DFT-r2SCAN gives Ba1 Hg3 Tl1 (I-4m2, #119) a ΔE vs. competing phases of 25 meV/atom.
r2SCAN+rVV10 gives Ag2Ga3Cl13 (Cm) a ΔE vs. competing phases of 19 meV/atom.
DFT-PBE predicts that TiTaOs2 (P4/mmm) has a ΔE vs. competing phases of 2 meV/atom.
DFT-PBE predicts that Ni2 Sb2 Ti1 Zn1 (I-42d, #122) has a ΔE vs. competing phases of -67 meV/atom.
r2SCAN+rVV10 predicts that Cs1 Hg1 La1 S3 (Cmcm, #63) has a ΔE vs. competing phases of 4 meV/atom.
DFT-r2SCAN gives Mn4 O5 (P2_1/m, #11) a ΔE vs. competing phases of 38 meV/atom and a DOS at the Fermi level of 0.03 per eV per atom.
r2SCAN+U predicts that Fe1 Li2 O3 (Fdd2, #43) has a ΔE vs. competing phases of 2 meV/atom.
DFT-PBE gives Rb4ZrS4 (P-421c) a ΔE vs. competing phases of -59 meV/atom.
DFT-r2SCAN gives Mo1 O3 Tl1 (P4mm, #99) a ΔE vs. competing phases of 150 meV/atom.
DFT-r2SCAN gives Cu1 Ga2 Rh3 (P-3m1, #164) a ΔE vs. competing phases of -13 meV/atom.
DFT-r2SCAN predicts that Zr5BSb3 (P63/mcm) has a ΔE vs. competing phases of -13 meV/atom and a DOS at the Fermi level of 0.31 per eV per atom.
DFT-r2SCAN predicts that PaOs4B4 (P42/n) has a ΔE vs. competing phases of 12 meV/atom.
r2SCAN+rVV10 predicts that F10 Pb3 Sr2 (R-3m, #166) has a ΔE vs. competing phases of 9 meV/atom.
DFT-r2SCAN predicts that As1 Ge2 Mn3 (Cmcm, #63) has a ΔE vs. competing phases of 12 meV/atom and a DOS at the Fermi level of 0.32 per eV per atom.
DFT-r2SCAN gives Ba1 O6 Po1 Te1 (P-6c2, #188) a ΔE vs. competing phases of 27 meV/atom.
DFT-r2SCAN gives Cu1 Ge2 O7 Pb2 (C2/c, #15) a ΔE vs. competing phases of 57 meV/atom.